formula	space group	method	rms displacement at 298 K (O, a) [Å]	rms displacement at 298 K (O, b) [Å]	rms displacement at 298 K (O, c) [Å]
Na2PtO2	Immm	DFT (r2SCAN)	0.078	0.105	0.088